Simulation summary

* copper metasilicate (Cmcm, #63): r2SCAN+U ΔH_f -2.17 eV/atom
* NiMn2Sb2O10 (P42/mnm): r2SCAN+U ΔH_f -1.67 eV/atom